| Compound | Space group | Case | Functional | Remark | Surface formation energy [J/m2] |
|---|---|---|---|---|---|
| orthorhombic ordered Mg₀.₅Zn₀.₅S | Pnma, #62 | (010) surface plane, 7.3 Å film | r2SCAN | doubtful: the cells may differ in a second way, such as a distortion that only some of them made, so their differences needn't come from the stated change | 0.5 |
| monoclinic ordered GaP₀.₅Sb₀.₅ | C2/m, #12 | (010) surface plane, 7.3 Å film | HISS | doubtful: it includes the strain energy of another functional's geometry | 0.5 |
| rhombohedral CuO₂Br | R-3m, #166 | (11-20) surface plane, 4.7 Å film | MACE-MPA-0 (machine-learned potential) | - | 0.3 |
| cubic IrRh₃ | Pm-3m, #221 | (111) surface plane, 10.9 Å film | PBEsol | - | 2.5 |